We ran MACE-MPA-0 (machine-learned potential) on a neutral Al vacancy (site 4 of 6) in intermetallic Re4Al11 in #2 (Re-rich case, periodic cell with 30 atoms) and found that its defect formation enthalpy ΔHf is 1.4 eV.

When Sr3V2AsO7 in #8 (middle dopant pair) is calculated with PET-OMat-S (machine-learned potential), the pair interaction energy (negative = attractive) is -1.104 eV.

We ran vdW-DF3-opt1 on intermetallic La4YIn5 in #123 (remark: doubtful: it includes the strain energy of another functional's geometry) and found that its formation enthalpy is -0.5 eV atom⁻¹.

We ran rVV10 on a neutral I vacancy (site 1 of 2) in lanthanum diiodide in #8 (supercell size: 36 atoms) and found that its electronic DOS in a window of about ±0.4 eV centered on the Fermi energy is 0.897 states/eV per atom.

We ran GAM on a neutral Mg vacancy (site 1 of 2) in intermetallic Mg3AgIn12 in #123 (32-atom simulation cell, with respect to the elemental phases) (remark: doubtful: it includes the strain energy of another functional's geometry) and found that its defect formation enthalpy ΔHf is 0.7 eV.

When the (010) surface of titanium cobalt phosphide TiCoP in #62 (slab thickness = 5.3 Å) is calculated with HSE06 hybrid DFT, the electronic DOS in a window of about ±0.2 eV centered on the Fermi energy is 0.413 states/eV per atom.

We ran HSE06 hybrid DFT on In4Al4S7I in #8 (distant dopant pair) and found that its electronic DOS in a window of about ±0.4 eV centered on the Fermi energy is 0.047 states/eV per atom.

When Ta substituting for Cu (site 2 of 2) in kesterite Cu2ZnGeTe4 (site fraction 1/8) is calculated with DFT (PBEsol) (remark: doubtful), the net spin magnetization integrated over the cell is 0.000 Bohr magnetons and the highest spin magnetic moment among all atomic sites is 0.000 Bohr magnetons.